DFT results

Compound & Space group & measured & Functional & Remark & ΔHf [eV/atom] \\
\hline
TiLaO2S & P4/mmm, tetragonal & - & rSCAN & doubtful: it includes the strain energy of another functional's geometry & -2.78 \\
In2Sc5N7 & R-3m, rhombohedral & - & DFT (PBE) & - & -1.25 \\
PdIrGe & P4/nmm, tetragonal & - & DFT (PBEsol) & - & -0.25 \\
SnSc2NiO6 & P-6m2, hexagonal & - & DFT (PBEsol) & - & -2.34 \\
Ru2SrBaO6 & Amm2, orthorhombic & - & DFT (PBE) & - & -1.70 \\
V2TiBaO8 & I-4m2, tetragonal & - & DFT (PBE) & doubtful: it includes the strain energy of another functional's geometry & -2.41 \\
Bi4Se3 & R-3m, rhombohedral & - & DFT (PBEsol) & - & -0.27 \\
In6WO12 & R-3 & - & DFT (PBEsol) & - & -1.74 \\
Pt2TiZrSi4 & Pm, monoclinic & - & PW91 & doubtful: it includes the strain energy of another functional's geometry & -0.60 \\
Ag3Co & Cmmm, orthorhombic & - & vdW-DF-C09 & doubtful: it includes the strain energy of another functional's geometry & 0.31 \\
BiAlSr2O6 & P4/mmm, tetragonal & - & LAK & doubtful: it includes the strain energy of another functional's geometry & -2.41 \\
TaZrHf2Si4 & Pmm2, orthorhombic & - & DFT (PBEsol) & - & -0.50 \\
V3Ge & Pm-3m, cubic & V3Ge (cubic, Pm-3n): formation enthalpy -0.3659 eV/atom (298 K) & PET-OMat-S (machine-learned potential) & - & -0.22 \\
GeSi7C7Sn & P3m1, trigonal & - & MACE-MPA-0 (machine-learned potential) & - & 0.05 \\
ZrS2 & Pa-3 & ZrS2 (P-3m1): formation enthalpy -135.3 kcal/mol (298 K) & DFT (PBEsol) & - & -1.34 \\
HfGeSi2O8 & P2221, orthorhombic & - & revPBE & doubtful: it includes the strain energy of another functional's geometry & -2.28 \\
HgCd2MgTe4 & Pm, monoclinic & - & DFT (PBEsol) & - & -0.42 \\
InCd2YO5 & P63/mmc, hexagonal & - & DFT-LDA & doubtful: it includes the strain energy of another functional's geometry & -2.12 \\
Nb3CrN4 & R-3m, rhombohedral & - & DFT (PBE) & doubtful & -0.85 \\
dihydrogen monoxide (H2O) & Cmc21, orthorhombic & H2O (ice, P63/mmc): formation enthalpy -292.72 kJ/mol (298 K) & MACE-MPA-0+D3(BJ) (machine-learned potential) & - & -1.26 \\
AlGaNP & P3m1, trigonal & - & PET-OMAD-S (machine-learned potential) & - & -0.42 \\
WTi2CN2 & P3m1, trigonal & - & PET-OMAD-S (machine-learned potential) & - & -1.17 \\
Al2GaInN4 & Aem2, orthorhombic & - & PET-OMAD-S (machine-learned potential) & - & -0.86 \\
V2LiNaO4 & P-3m1, trigonal & - & DFT (PBE) & - & -2.26 \\
TiNi2Al3 & P-3m1 & - & MACE-MPA-0 (machine-learned potential) & - & -0.33 \\
AgMn5F12 & Cmmm, orthorhombic & - & PBE+U & - & -2.73 \\
Al2NAs & P-4m2 & - & DFT (PBE) & - & -0.57 \\
MnLuSi2 & Pnma, orthorhombic & - & DFT (PBE) & - & -0.51 \\
Mn6FeCu & Pm-3 & - & PET-OMat-S (machine-learned potential) & - & 0.07 \\
HfZnCu2O4 & P-3m1, trigonal & - & DFT (PBEsol) & - & -1.50 \\
CaF2 & P4/mmm & CaF2 (Fm-3m): formation enthalpy -1219.6 kJ/mol & PW91 & - & -3.72 \\
silicon(IV) sulfide (SiS2) & P63/mmc, hexagonal & SiS2 (Ibam): formation enthalpy -250.6 kJ/mol (298 K) & PBE+D3(BJ) & - & -0.26 \\